Compound	Symmetry	System	Functional	Result
tetragonal Mg₂Rh₂Zn (101)	P4/mbm	13.2 Å thick film	HSE12s	calculated band gap 0.00 eV
triclinic YZr₄O₉	P1	neutral O vacancy (site 2 of 9), simulation box of 28 atoms	vdW-DF-cx	density of states within about 0.4 eV of the Fermi level 0.197 states/eV per atom
monoclinic TaPd₃ (001)	P2₁/m	9.0 Å thick film	HISS	calculated band gap 0.00 eV
vacancy-ordered double perovskite cesium hexaiodotellurate(IV)	-	I-site Br, substitution level 1/24	DFT-r2SCAN	lattice constant a 11.87 Å; mean distance from the doped site to its nearest neighbour 2.751 Å; change in volume per atom -0.630 %
monoclinic YSc₅AlN₇	Cm	N-site P (site 2 of 7), substitution level 1/14	GW (G0W0@r²SCAN)	calculated widest gap near the Fermi level 1.110 eV; calculated gap between filled and empty levels 1.110 eV
orthorhombic CaMg₂Pt	Pnma	neutral Ca antisite on the Pt site, simulation box of 32 atoms	mBEEF	density of states within about 0.4 eV of the Fermi level 0.491 states/eV per atom
Ir8Pd	I4/mmm	(100) surface, 8.1 Å film	DFT-PBEsol	density of states within about 0.2 eV of the Fermi level 1.244 states/eV per atom
hexagonal WRh₃ (101̄1)	P6₃/mmc	15.9 Å thick film	DFT-r2SCAN	work function 4.62 eV